Simulation summary

Within r2SCAN meta-GGA, neutral interstitial Sr in Ba4SrCa3 (P4/mmm) (32-atom cell) is found to have a largest displacement of a host atom of 3.303 angstrom.